Calculated properties

| crystal | symmetry | functional | remark | formation energy [eV per atom] | experiment |
|---|---|---|---|---|---|
| intermetallic Pd9AlIn2 | Immm | hybrid DFT (HSE06) | - | -0.69 | - |
| intermetallic WRu2Ni | I4/mmm | DFT (r2SCAN) | - | 0.04 | - |
| Cu2Ag2SnSb | P4mm | hybrid DFT (HSE06) | - | 0.04 | - |
| intermetallic CuAuSn | F-43m | BLYP | doubtful: it includes the strain energy of another functional's geometry | 0.12 | - |
| NbVPt2 | P4/mmm | DFT (r2SCAN) | - | -0.65 | - |
| Cd6S3Se2Te | R3m | DFT (PBEsol) | - | -0.55 | - |
| SrAs2Se3S | P1 | DFT (PBEsol) | - | -0.63 | - |
| titanium niobium antimonide (Ti2NbSb) | P4/mmm | MS-PBEl | doubtful: it includes the strain energy of another functional's geometry | -0.40 | - |
| InSnS3 | P-31m | SCAN | doubtful: it includes the strain energy of another functional's geometry | -0.45 | - |
| In2AlGa3As4Sb2 | Cm | MACE-MPA-0 (machine-learned potential) | - | -0.21 | - |
| intermetallic SrPt2GaAl | I-4m2 | rev-vdW-DF2 | - | -0.91 | - |
| Cd3ZnTe4 | Pm | DFT (LDA) | - | -0.26 | - |
| barium iron cobalt oxide (Ba4FeCoO6) | C2/m | DFT (LDA) | doubtful: it includes the strain energy of another functional's geometry | -2.39 | - |
| Zn2SeTe | R-3m | DFT (PBEsol) | - | -0.28 | - |
| Ga2Sc3N5 | C2/m | DFT (r2SCAN) | - | -1.34 | - |
| BaGeF4 | P4/mmm | DFT (r2SCAN) | - | -2.97 | - |
| Cu2Hg2Sc2TeS5 | P1 | DFT (PBEsol) | - | -0.77 | - |
| barium nickel palladium oxide (Ba2NiPdO6) | P3m1 | DFT (PBEsol) | - | -1.70 | - |
| scandium selenide (Sc2Se3) | P21/m | LAK | - | -1.84 | - |
| intermetallic CaAuCu4 | F-43m | DFT (r2SCAN) | - | -0.21 | - |
| Ti3NbPd2 | P4/mmm | DFT (r2SCAN) | - | -0.37 | - |
| intermetallic Ba4Mg4Cu3Ag | I4mm | DFT (r2SCAN) | - | -0.05 | - |
| scandium hafnium tin nitride (Sc3HfSn2N2) | P3m1 | MACE-MPA-0 (machine-learned potential) | - | -1.25 | - |
| As4Se4IBr3 | Cm | rVV10 | - | -0.40 | - |
| ZrTa2Mo6 | P-31m | LAK | - | -0.04 | - |
| gallium silver sulfide (Ga5AgS8) | F-43m | DFT (LDA) | - | -0.69 | - |
| cesium indium selenide (CsInSe) | C2/m | DFT (PBEsol) | - | -0.72 | - |
| intermetallic HfZrCr2Mo2 | Imm2 | DFT (r2SCAN) | - | 0.01 | - |
| B2 CoGa | Pm-3m | PET-OMat-S (machine-learned potential) | - | -0.27 | formation enthalpy = -0.37 eV/atom (B2) |
| intermetallic Ti2Nb2VFe | C2/m | PET-OMat-S (machine-learned potential) | - | 0.01 | - |
| WTiSi3C5 | P3m1 | PET-OMat-S (machine-learned potential) | - | 0.04 | - |
| Si3GeS4Se4 | P1 | PET-OMat-S (machine-learned potential) | - | -0.47 | - |